Computed values

crystal; symmetry; system; theory; remark; result
LiAgAlBS4; I-4, tetragonal; (211) surface plane; r²SCAN; -; surface energy 0.5 J/m^2
Sc8B8N3Cl; R3m; -; r²SCAN; -; volume 11 Å3/atom
TlZr2AsSe2; R3m, rhombohedral; -; r2SCAN+rVV10; -; "ρ 7.24 g/cm³; E_hull (compound itself excluded from the hull) 4 meV atom⁻¹; E_coh 5.05 eV atom⁻¹; total DOS at the Fermi energy 0.29 per eV per atom"
Sc3Ni7B2; P63/mmc, hexagonal; (10-10) surface plane; RPBE; -; DFT-RPBE adsorption energy E_ads of C 1.81 eV
LiGd2SiB3O10; P21; -; r²SCAN; -; "maximum atomic magnetic moment μ_max 6.87 Bohr magnetons; magnetization 0.00 T; energy change from FM to the most stable non-FM ordering -1 meV per magnetic atom"
La2NiCu2; C2/m, monoclinic; (10-1) surface plane, non-spin-polarized; r²SCAN; -; surface energy 1.0 J/m^2
Lu2InSi2; Pbam, orthorhombic; -; r²SCAN; -; incompressibility 82 GPa
Ba6ZrO8; Fm-3m; (410) surface; r²SCAN; -; surface energy 0.6 J/m^2
NaCaSnON; P63mc; -; r2SCAN+rVV10; -; formation enthalpy -1.4 eV atom⁻¹
HfW8Al; C2/m; -; r²SCAN; -; "ρ 17.18 g/cm³; E_hull (compound itself excluded from the hull) 123 meV atom⁻¹; E_coh 7.35 eV atom⁻¹; total DOS at the Fermi energy 0.51 per eV per atom"
RbGd2CuO4; P-3m1, trigonal; -; r2SCAN+U+rVV10; -; net magnetic moment μ 0.0 Bohr magnetons per atom
Cu2Th3S7; P63, hexagonal; (0001) surface plane; r²SCAN; may be polar; surface energy 0.7 J/m^2